ordered In0.5Ga0.5S0.25Te0.75 (P3m1), under biaxial strain of -3% in the (0001) plane by r²SCAN+D3(BJ) → unit-cell edge length a 3.962 Å, length of lattice vector c 17.31 Å, calculated density 5.530 g/cc, mean NN distance 2.592 Å, shortest center-to-vertex distance in the Ga coordination polyhedron 2.419 Å, distance from gallium to the furthest atom in its first coordination sphere 2.634 Å
Zr4CN3 (P-3m1) by PET-OMat-S (machine-learned potential) → C44 114.1 GPa, Poisson's ratio ν_H in the Hill approximation 0.244, longitudinal acoustic velocity (polycrystalline average) 7.681 km/s, transverse sound velocity v_t of the polycrystalline aggregate 4.470 km/s, θ_D from the mean sound velocity 638.0 K